CuBiO2 in Pma2 / DFT-PBEsol / enthalpy of formation: -0.8 eV/atom
InGaAl2O6 in Cm / DFT-r2SCAN / softest optical mode frequency at q = 0 (negative if unstable): 70.10 cm⁻¹ / average high-frequency dielectric constant: 3.605 / isotropically averaged refractive index n(λ → ∞): 1.899
AlAgMo2O8 in P-3m1 / DD-r2SCANH / calculated minimum vertical band gap: 6.474 eV
SrMg2Ag4 in I4/mmm / DFT (LDA) (remark: doubtful) / density of states N(E) averaged over approximately E_F ± 0.2 eV: 0.332 states/eV per atom
Sc3CoAg2 in Cmmm, +2.4% equibiaxial strain in (001), other strain components zero / DFT-r2SCAN (remark: doubtful) / strain energy: 13.51 meV atom⁻¹
Pt3Ni5Ge3Si5 in Cm / mBEEF (remark: doubtful: it includes the strain energy of another functional's geometry) / enthalpy of formation: -0.5 eV/atom
Zr3Ti3N in P1, at 3 GPa / DFT-r2SCAN / density of states N(E) averaged over approximately E_F ± 0.2 eV: 0.871 states/eV per atom
CoCu7 in P2/m / DFT-PBEsol / density of states N(E) averaged over approximately E_F ± 0.2 eV: 0.529 states/eV per atom / spin polarization near the Fermi level: -39.80 % / largest local magnetic moment (spin contribution): 1.317 μB
C4Cl2F6Te in C2/c / r2SCAN+D4 / calculated energy gap: 3.3 eV
YScN2 in C2/m / WC (remark: doubtful: it includes the strain energy of another functional's geometry) / energy relative to the ordered C2 structure: -0.279 meV atom⁻¹
Cs5AuO2Te in P4/mmm, ε_[001] = -0.75%, uniaxial / SCAN+rVV10 / median optical transition energy: 6.023 eV
Cd3HgSeS3 in P1 / DFT-HSE06 / calculated density: 5.580 g/cm3 / mean NN distance: 2.567 Å / lattice constant a: 8.432 Å / unit-cell edge length b: 8.432 Å / lattice constant c: 8.435 Å
Ta3AgAu2Zn6 in Cmmm / DFT-HSE06 / Debye temperature (elastic): 269.6 K
Ca2Fe2Cu in Immm / AM05 (remark: not the ground state; doubtful: it includes the strain energy of another functional's geometry) / enthalpy of formation: 0.3 eV/atom
C32H26N2O4 in P-1 / rVV10 / bulk modulus K: 16 GPa
ZrS3 in P2_1/m, ε_[001] = -2.25%, uniaxial / PET-OMat-S+D3(BJ) (machine-learned potential) / volume per atom: 20 A^3/atom